Simulation summary

Calculations on interstitial Pd in rhombohedral BaTiO₃ in R3m, no. 160 with HSE06 (remark: a lower state may be missing; a further charge may be stable; a charge may not be stable; this method missed its lab check) yield a maximum stable charge state of 4 e.

With HSE06, we obtain for interstitial W in cubic ordered ZnSe₀.₂₅S₀.₇₅ in P-43m, no. 215 (alloy with ordered site occupancies) (remark: a lower state may be missing; this method missed its lab check) a maximum stable charge state of 3 e and a lowest value of q among the stable charge states of -1 e.

Calculations on K on Zn's site in MgZnSe2 in P-4m2 (an ordered alloy) with DD-RSH-CAM (remark: a lower state may be missing; a further charge may be stable; this method missed its lab check) yield a maximum stable charge state of 2 e and a lowest value of q among the stable charge states of -1 e.